When MeSO3H adsorbed on Si(100)-(2×1), with one OH and one H on each dimer, and every OH on the same side of the row (coverage 0.85 per nm², intact) is calculated with r²SCAN+rVV10 (remark: at best metastable, as a reacted form is lower in r2SCAN+rVV10), the net charge of the adsorbed species by Bader partitioning is -0.06 e and the adsorption-induced vacuum level shift is -0.28 eV.
We ran r²SCAN+rVV10 on OH adsorbed on amorphous SiO2 with 2.1 OSiMe3 and 2.1 OH per nm² (coverage 0.69 per nm², intact) (remark: distant slab atoms move, so it may depend on the cell's size; one small patch, and a learned potential made the glass; the surface is metastable, as it has a lower form) and found that its net charge of the adsorbed species by Bader partitioning is -0.83 e, its adsorption-induced vacuum level shift is -0.58 eV and its absolute net spin population of the adsorbate from Hirshfeld analysis is 0.00 μ_B.
We ran r²SCAN+rVV10 on adsorbed CO on the clean (001) surface of C54-TiSi<sub>2</sub> (coverage 0.64 per nm², intact) (remark: the thin slab distorts; the surface is metastable, as it has a lower form) and found that its net charge of the adsorbed species by Bader partitioning is -2.03 e and its work function change upon adsorption is 0.27 eV.
When CH<sub>3</sub>CHC* on Al-terminated Al<sub>3</sub>Ta(110) is calculated with rev-vdW-DF2, the net charge of the adsorbed species by Bader analysis is -1.64 e, the work function shift on adsorption at 1 adsorbate per 1.4 nm² is -0.16 eV and the highest adsorbate normal-mode frequency (harmonic approximation) is 2999 cm-1.
We ran rev-vdW-DF2 on Co(CO)<sub>4</sub> on CO-covered, Si-terminated CoSi<sub>2</sub>(111) (CO coverage 3.6 nm⁻²) (1.12 nm² cell) and found that its net charge of the adsorbed species by Bader analysis is -0.82 e, its adsorption-induced work function change is -0.13 eV and its highest adsorbate normal-mode frequency (harmonic approximation) is 2055 cm-1.
When cyclo[CH(O)CHCHCHCH] adsorbed on Rh(111) is calculated with rev-vdW-DF2, the net charge of the adsorbed species by Bader analysis is -0.52 e, the work function shift on adsorption at 1 adsorbate per 1.01 nm² is -0.68 eV and the highest adsorbate normal-mode frequency (harmonic approximation) is 3067 cm-1.
We ran rev-vdW-DF2 on adsorbed B atom on F-precovered Ir(211), F precoverage 14.6 × 10¹⁴ cm⁻² (1.09 nm² cell) (remark: the layer rearranges into a higher form than its reference, and a lower one may exist; an adsorbed state may be short-lived; the layer has a lower arrangement that the search missed) and found that its net charge of the adsorbed species by Bader analysis is 0.62 e, its adsorption-induced work function change is -0.31 eV and its highest adsorbate normal-mode frequency (harmonic approximation) is 654 cm-1.
We ran r²SCAN+rVV10 on aniline adsorbed on bare monoclinic HfO2(001) (coverage 0.95 per nm², intact) (remark: the surface is metastable, as it has a lower form) and found that its net charge of the adsorbed species by Bader partitioning is 0.08 e and its adsorption-induced vacuum level shift is -0.81 eV.